{"compound": "4H-silicon carbide", "space_group": "P63mc", "system": "O_{i}, 4H polytype, charge -1, spin 1/2, about Cs symmetry, nucleus: C with 4 Si at 1.82 to 1.88 Å, 1.88 Å from the atom with the most spin", "method": "r²SCAN on HSE06 geometries", "remark": "this charge is never the stable one; probably depends on the cell's size; rough, as it's sensitive to the k-mesh; in a test radical the isotropic part was over 25% off the all-electron value", "isotropic ¹³C hyperfine coupling a [MHz]": 30.7, "axial ¹³C hyperfine coupling b (A∥ = a + 2b) [MHz]": 1.98}